When rhombohedral Al2As4Ga3P in No. 160 ([11-20] axis strained by -2.4%, remaining dimensions unchanged) is calculated with PBEsol+D3(BJ), the calculated electronic band gap is 1.0 eV. We ran LAK on SrAsH in P21/m (-0.8% biaxial strain in the (010) plane) and found that its calculated electronic band gap is 1.1 eV. When tetragonal AgMn2Ni3 in No. 123 is calculated with PBEsol+DMFT, the calculated electronic band gap is 0.0 eV. When Ruddlesden-Popper Ba2O4Sn (ε_[001] = +0.5%, uniaxial) is calculated with GW (G0W0@HSE06), the calculated electronic band gap is 5.1 eV. When rhombohedral Mo4Nb2TaTi in No. 166 (lattice fixed to that of TiTaW2Mo4) is calculated with HSE06, the calculated electronic band gap is 0.0 eV. We ran r²SCAN0 on tetragonal B3In2N5 in No. 119 and found that its calculated electronic band gap is 2.8 eV. When monoclinic CN2VW2 in No. 5 (15 GPa) is calculated with r²SCAN+D3(BJ)-ATM, the calculated electronic band gap is 0.0 eV. We ran HSE06 on orthorhombic CuLi3 in No. 25 and found that its calculated electronic band gap is 0.0 eV. We ran r²SCAN on tetragonal MgSe3Zn2 in No. 119 (-2% equibiaxial strain in (001)) and found that its calculated electronic band gap is 2.3 eV. We ran HSE06 on HfSn2 in Cmcm (-2.25% biaxial strain in the (001) plane) and found that its calculated electronic band gap is 0.0 eV. We ran optB86b-vdW on rhombohedral CGaNb2 in No. 166 and found that its calculated electronic band gap is 0.0 eV. When monoclinic AsPd2SbSr2 in No. 12 is calculated with r²SCAN+rVV10, the calculated electronic band gap is 0.0 eV.